Simulation summary

Formula & Space group & System & Method & Remark & Surface formation energy [J/m²] \\
\hline
Sr3LaC2N4F5(11-2) surface & Cm & - & r2SCAN+rVV10 & may be polar & 1.16 \\
Tb3Si2S8I(101) surface & C2/c & - & r²SCAN & - & 0.37 \\
Zr2AlSi2 & P4/mbm & (301) surface & r²SCAN & - & 1.43 \\
ordered In0.5Al0.5Bi(116) surface & I-42d & - & r²SCAN & - & 0.45 \\
InY2(210) surface & Pnma & - & r²SCAN & - & 0.99 \\
RhNiAs(112) surface & P4/nmm & no spin & r²SCAN & - & 1.58 \\
AlCuNi(131) surface & Cmcm & no spin & r²SCAN & - & 1.79 \\
BiCu5Y12(110) surface & Immm & - & r²SCAN & - & 0.96 \\
CoCrHf(102) surface & Amm2 & - & r²SCAN & - & 2.42 \\
Fe6Ge5(201) surface & C2/m & - & r²SCAN & - & 1.28 \\
PtTa18Ge11(31-1) surface & C2 & - & r²SCAN & - & 1.90 \\
BeCd3S4(210) surface & P-43m & - & r2SCAN+rVV10 & - & 0.74 \\
Bi2CaSe2F4(114) surface & I4/mmm & - & r²SCAN & - & 0.44 \\
CuAl2AsSe2 & I-4m2 & (001) surface & r²SCAN & - & 0.32 \\
BiMg2O6As(130) surface & Cmcm & - & r²SCAN & - & 0.75 \\
Ni4Fe3(112) surface & I4/mmm & - & r²SCAN & - & 2.33 \\